According to RPBE//r2SCAN+rVV10, the reaction Al* + 3 F* + 2 CH3COOH(g) → Al vacancy + AlF(CH3COO)2(g) + 2 HF(g) at a top Al atom (originally bonded to 5 F) on α-AlF3(01-12) at its fivefold site (1.92 nm² cell) (remark: r2SCAN+rVV10 missed its lab check on which materials etch) has an overall reaction energy per atom removed of 3.15 eV.
According to r2SCAN+rVV10, the etch reaction CuCl2(s) + Htfac(g) → CuCl(tfac)(g) + HCl(g) (tfac = trifluoroacetylacetonate) of CuCl2 in its bulk form [C2/m] has an overall reaction energy per atom removed of 1.62 eV.
At the ωB97M-V//r2SCAN+rVV10 level, the reaction Zr* + 4 F* + 2 SiI4(g) → ZrF2I2(g) + 2 SiFI3(g) at the added Zr atom (originally bonded to 6 F) on β-ZrF4(100) plus one ZrF4 formula unit (1.54 nm² cell) (remark: r2SCAN+rVV10 missed its lab check on which materials etch) shows an overall reaction energy per atom removed of 1.61 eV.
According to HSE06-D3(BJ)//r2SCAN+rVV10, the reaction Mg* + 2 F* + Hacnac(g) → Mg vacancy + MgF(acnac)(g) + HF(g) (acnac = 4-iminopent-2-en-2-olate) at a top Mg atom (originally bonded to 5 F) on MgF2(110) surface (1.58 nm² cell) (remark: r2SCAN+rVV10 missed its lab check on which materials etch) has an overall reaction energy per atom removed of 5.28 eV.
According to r2SCAN+rVV10, the reaction Co* + 2 F* + HCl(g) → Co vacancy + CoFCl(g) + HF(g) at a top Co atom (originally bonded to 5 F) on CoF2(110) (1.25 nm² cell) (remark: this method missed its lab check on which materials etch) has an overall reaction energy per atom removed of 3.97 eV.
According to HSE06-D3(BJ)//r2SCAN+rVV10, the reaction Ga* + 3 F* + CH3OH(g) → GaF2(OCH3)(g) + HF(g) at the added Ga atom (originally bonded to 6 F) on GaF3(01-12) with one added GaF3 unit (2.01 nm² cell) (remark: r2SCAN+rVV10 missed its lab check on which materials etch) has an overall reaction energy per atom removed of 2.68 eV.
At the rev-vdW-DF2//r2SCAN+rVV10 level, the etch reaction ZrO2(s) + 4 iPrOH(g) → Zr(OiPr)4(g) + 2 H2O(g) of bulk ZrO2 [P21/c] (remark: only r2SCAN+rVV10 has a lab check's verdict; the last uptake includes an O atom's return to its site) shows an overall reaction energy per atom removed of 1.33 eV.
At the r2SCAN+rVV10 level, the etch reaction PbF2(s) + 2 H2(g) → PbH2(g) + 2 HF(g) of PbF2 in its bulk form [Fm-3m] shows an overall reaction energy per atom removed of 4.76 eV.
According to RPBE//r2SCAN+rVV10, the reaction In* + 3 F* + 3 CF3COOH(g) → In vacancy + In(CF3COO)3(g) + 3 HF(g) at a top In atom (originally bonded to 6 F) on InF3(01-12) surface (1.17 nm² cell) (remark: r2SCAN+rVV10 missed its lab check on which materials etch) has an overall reaction energy per atom removed of 2.60 eV.
At the RPBE//r2SCAN+rVV10 level, the reaction Cd* + 2 F* + 2 Si(CH3)3(OCH3)(g) → Cd vacancy + Cd(OCH3)2(g) + 2 SiF(CH3)3(g) at a top Cd atom (originally bonded to 7 F) on CdF2(111) surface (1.50 nm² cell) (remark: r2SCAN+rVV10 missed its lab check on which materials etch) shows an overall reaction energy per atom removed of 2.07 eV.
According to ωB97M-V//r2SCAN+rVV10, the etch reaction SnF4(s) + CF3COOH(g) → SnF3(CF3COO)(g) + HF(g) of SnF4 in its bulk form [I4/mmm] (remark: only r2SCAN+rVV10 has a lab check's verdict) has an overall reaction energy per atom removed of 1.94 eV.
According to RPBE//r2SCAN+rVV10, the etch reaction CoCl2(s) + 2 HNMe2(g) → Co(NMe2)2(g) + 2 HCl(g) of CoCl2 in its bulk form [R-3m] (remark: only r2SCAN+rVV10 has a lab check's verdict) has an overall reaction energy per atom removed of 2.69 eV.
According to RPBE//r2SCAN+rVV10, the etch reaction 1/2 Y2O3(s) + 3 Hdmae(g) → Y(dmae)3(g) + 1.5 H2O(g) (dmae = 2-dimethylaminoethoxide) of Y2O3 in its bulk form [Ia-3] (remark: only r2SCAN+rVV10 has a lab check's verdict) has an overall reaction energy per atom removed of 1.17 eV.